Simulation summary

* Mn-Fe-Pt-Ni compound MnFePtNi<sub>3</sub> [#99]: AM05 magnetic moment 1.4 μB/atom
* GeO<sub>4</sub>V [#82]: MS-PBEl magnetic moment 0.2 μB/atom
* Mn<sub>3</sub>Ag<sub>3</sub>O<sub>4</sub> (manganese silver oxide) [#166]: HSE06 (remark: not the ground state) magnetic moment 1.4 μB/atom
* Re-Fe-In compound ReFe<sub>2</sub>In [#225]: r2SCAN magnetic moment 1.4 μB/atom
* VZnSe<sub>2</sub> (vanadium zinc selenide) [#115], in the unit cell of VMnSe<sub>2</sub>: vdW-DF-C09 magnetic moment 0.0 μB/atom
* V4SnN2Se [P-6m2]: PBEsol+SOC (remark: doubtful) magnetic moment 0.0 μB/atom
* alpha-AuF<sub>6</sub>O<sub>2</sub>, under an applied pressure of 4 GPa: PBEsol+SOC magnetic moment 0.1 μB/atom
* Fe-Cu-Al compound Fe<sub>2</sub>CuAl<sub>3</sub> [#123], -1.5% [110] uniaxial strain: LDA magnetic moment 0.0 μB/atom
* Pd-Co compound PdCo<sub>8</sub> [#139], +3% biaxial (001) strain at constant perpendicular cell length: r2SCAN magnetic moment 1.7 μB/atom
* gamma′-GaNi<sub>3</sub>: mBEEF magnetic moment 0.3 μB/atom [measured: GaNi3 (Pm-3m): saturation moment per atom = 0.029 μB (doped with 0.1 at.% Fe; printed per Fe atom, magnetization)]
* W3Co [Pm-3n]: HSE12s magnetic moment 0.7 μB/atom
* Ba-Fe-Ag compound Ba<sub>2</sub>FeAg [#160]: r2SCAN magnetic moment 0.0 μB/atom